crystal; space group; system; theory; result
As1 In3 S2; Immm; using the Sc3AsS2 cell parameters; r²SCAN; "mean distance to the nearest neighbour 2.629 Å; mean distance from the In site to its 6 nearest neighbours 2.652 Å"
In2 Se5; I4/m; -; HLE16; mean electron effective mass 0.34 m_e
Cu1 La1 S2; P-421m; -; r²SCAN; formation energy -1.58 eV/atom
Mo3 Nb1 Ta1; I4mm; -; AM05; theoretical band gap 0.00 eV
Br4 C6 O6 Ru2; C2/m; -; HSE06+D3(BJ); theoretical band gap 3.55 eV
H1 Na3 O4 Se1; P-43m; -; GGA-PBEsol; mean electron effective mass 0.93 m_e
Al2 Ni1 Sr1 Zn1; I4mm; using the SrPtZnAl2 cell parameters; HSEsol; density of states within about 0.2 eV of the Fermi level 0.479 states/eV per atom
B3 BeTe; -; -; r²SCAN; volume 22.7 Å³/atom